| compound | symmetry | functional | result |
|---|---|---|---|
| Cd₃O₂S | Cc, no. 9 | r2SCAN | Cd 4d PDOS per atom integrated over occupied states 9.9; VBM-referenced center of mass of the occupied Cd 4d partial DOS -7.00 eV; O 2p PDOS per atom integrated over occupied states 5.3; VBM-referenced center of mass of the occupied O 2p partial DOS -2.14 eV; S 3p PDOS per atom integrated over occupied states 5.2; VBM-referenced center of mass of the occupied S 3p partial DOS -1.74 eV |
| La₁₂ZnAl₃ | P4/mmm, no. 123 | r2SCAN | La 5d PDOS per atom integrated over occupied states 2.4; band center ε_5d − EF of occupied La states -1.05 eV; La 4f PDOS per atom integrated over occupied states 0.1; band center ε_4f − EF of occupied La states -0.77 eV; Zn 3d PDOS per atom integrated over occupied states 10; band center ε_3d − EF of occupied Zn states -6.75 eV |